| compound | system | functional | remark | result |
|---|---|---|---|---|
| a-GaZnO (Ga:Zn = 1:5) | Zn atom (bonded to 4 O; 2.95 Å from the defect) at interstitial H (charge -1; as H on metal; nearest metals Zn at 1.6 Å, Zn at 1.7 Å, Zn at 2.5 Å, Zn at 3.0 Å and Ga at 3.0 Å) | HSE06 on r2SCAN geometries | such values missed their lab check; a learned potential made the glass; usually not the lowest form at this charge; includes a lasting rearrangement of the glass | quadrupole coupling C_Q of ⁶⁷Zn -31.3 MHz |
| a-InZnO (In:Zn = 1:5) | Zn atom (bonded to 5 O at 1.97 to 2.26 Å), defect-free, quenched sample 5 | DFT-r2SCAN | such values missed their lab check; a learned potential made the glass | quadrupole coupling C_Q of ⁶⁷Zn -18.1 MHz; field-gradient asymmetry η 0.73 |
| a-GaZnO (Ga:Zn = 1:2) | Zn atom (bonded to 4 O; 3.87 Å from the defect) at interstitial H (charge +1; as a hydroxyl; nearest metals Zn at 2.4 Å, Zn at 2.5 Å, Ga at 2.6 Å, Zn at 2.7 Å and Ga at 3.4 Å) | DFT-r2SCAN | such values missed their lab check; a learned potential made the glass; includes a lasting rearrangement of the glass | quadrupole coupling C_Q of ⁶⁷Zn 31.8 MHz; field-gradient asymmetry η 0.80 |
| a-InGaZnO (In:Ga:Zn = 1:3:6) | Zn atom (bonded to 4 O; to 5 O without the defect; 2.36 Å from the defect) at an O vacancy (charge 0; the missing O was bonded to 1 Ga and 3 Zn; nearest metals Ga at 1.6 Å, Zn at 1.6 Å, Zn at 2.1 Å, Zn at 2.4 Å and Ga at 3.4 Å) | HSE06 on r2SCAN geometries | such values missed their lab check; a learned potential made the glass | quadrupole coupling C_Q of ⁶⁷Zn 39.8 MHz |
| a-InZnO (In:Zn = 1:2) | Zn atom (bonded to 4 O at 1.92 to 2.03 Å), defect-free, quenched sample 4 | HSE06 on r2SCAN geometries | such values missed their lab check; a learned potential made the glass | quadrupole coupling C_Q of ⁶⁷Zn 20.7 MHz |
| amorphous In-Zn oxide (In:Zn = 1:3) | Zn atom (bonded to 4 O; 3.74 Å from the defect) at interstitial H (charge -1; as H on metal; nearest metals Zn at 1.6 Å, Zn at 2.4 Å, Zn at 2.4 Å, Zn at 2.7 Å and Zn at 3.2 Å) | DFT-r2SCAN | such values missed their lab check; a learned potential made the glass; usually not the lowest form at this charge; includes a lasting rearrangement of the glass | quadrupole coupling C_Q of ⁶⁷Zn -13.7 MHz; field-gradient asymmetry η 0.49 |